| Formula | Case | Method | Remark | Result |
|---|---|---|---|---|
| gaseous SnF(OH) | name: fluoro(hydroxo)tin | G0W0@ωB97X-D3(BJ)//ωB97X-D3(BJ) | not checked against measurements | binding energy of occupied level 8, counted from the highest, with levels of like energy grouped 34.7 eV |
| gaseous GaCl2(NiPr2) | name: dichloro(diisopropylamido)gallium | G0W0@ωB97X-D3(BJ)//ωB97X-D3(BJ) | not checked against measurements | binding energy of occupied level 8, counted from the highest, with levels of like energy grouped 12.9 eV; binding energy of occupied level 9, counted from the highest, with levels of like energy grouped 12.9 eV; binding energy of occupied level 10, counted from the highest, with levels of like energy grouped 13.7 eV; binding energy of occupied level 11, counted from the highest, with levels of like energy grouped 14.0 eV; binding energy of occupied level 12, counted from the highest, with levels of like energy grouped 14.5 eV; binding energy of occupied level 13, counted from the highest, with levels of like energy grouped 15.1 eV |
| gaseous GaCl2(StBu) | name: (tert-butanethiolato)dichlorogallium | G0W0@ωB97X-D3(BJ)//ωB97X-D3(BJ) | not checked against measurements | binding energy of occupied level 8, counted from the highest, with levels of like energy grouped 12.6 eV; binding energy of occupied level 9, counted from the highest, with levels of like energy grouped 13.1 eV; binding energy of occupied level 10, counted from the highest, with levels of like energy grouped 13.7 eV; binding energy of occupied level 11, counted from the highest, with levels of like energy grouped 14.4 eV; binding energy of occupied level 12, counted from the highest, with levels of like energy grouped 15.2 eV; binding energy of occupied level 13, counted from the highest, with levels of like energy grouped 15.7 eV |
| gaseous AlH2(iBu) | name: dihydrido(isobutyl)aluminium | G0W0@ωB97X-D3(BJ)//ωB97X-D3(BJ) | not checked against measurements | binding energy of occupied level 8, counted from the highest, with levels of like energy grouped 15.0 eV; binding energy of occupied level 9, counted from the highest, with levels of like energy grouped 16.0 eV; binding energy of occupied level 10, counted from the highest, with levels of like energy grouped 18.6 eV; binding energy of occupied level 11, counted from the highest, with levels of like energy grouped 21.7 eV; binding energy of occupied level 12, counted from the highest, with levels of like energy grouped 22.4 eV; binding energy of occupied level 13, counted from the highest, with levels of like energy grouped 25.3 eV |
| gaseous InCl(NH3) | name: amminechloroindium | G0W0@ωB97X-D3(BJ)//ωB97X-D3(BJ) | not checked against measurements | binding energy of occupied level 8, counted from the highest, with levels of like energy grouped 24.2 eV; binding energy of occupied level 9, counted from the highest, with levels of like energy grouped 28.4 eV |
| gaseous GaFBr2 | name: dibromofluorogallium | G0W0@ωB97X-D3(BJ)//ωB97X-D3(BJ) | not checked against measurements | binding energy of occupied level 8, counted from the highest, with levels of like energy grouped 16.8 eV; binding energy of occupied level 9, counted from the highest, with levels of like energy grouped 24.6 eV; binding energy of occupied level 10, counted from the highest, with levels of like energy grouped 24.9 eV; binding energy of occupied level 11, counted from the highest, with levels of like energy grouped 28.4 eV; binding energy of occupied level 12, counted from the highest, with levels of like energy grouped 36.0 eV |